crystal; space group; functional; remark; calculated energy gap [eV]; observed
V2LiO5F; Cm, monoclinic; DFT-HSE06; -; 3.10; -
Ga2InSe2S; P1, triclinic; DFT-HSE06; -; 1.82; -
In2MgNa; P4/mmm, tetragonal; DFT-r2SCAN; -; 0.00; -
monoclinic In2Ge2O7; -; an optimally tuned hybrid with spin-orbit coupling; -; 5.11; band gap = 4.43 eV
Sr2BH4I3; P3m1, trigonal; DFT-HSE06; -; 4.74; -
ZnGa2TiN4; P3m1; DD-r2SCANH with spin-orbit coupling; -; 2.16; -
SnCsIBr2; P4/mbm, tetragonal; DFT-HSE06; -; 0.83; SnCsIBr2 (phase not stated): optical gap = 1.65 eV (Tauc plot)
Tl4GeS4; Cc, monoclinic; r2SCAN+rVV10; -; 1.93; Tl4GeS4 (phase not stated): band gap = 2.1 eV
Ti2ScNaO6; R3, rhombohedral; DFT-HSE06; -; 4.97; -
Al4CS4; Cmc2_1, orthorhombic; DFT-r2SCAN; -; 2.98; -
AlHgCuCl6; C2, monoclinic; DFT-HSE06; -; 2.87; -
Al2CuHo; Cmcm, orthorhombic; DFT-PBEsol; 4f levels left out; 0.00; -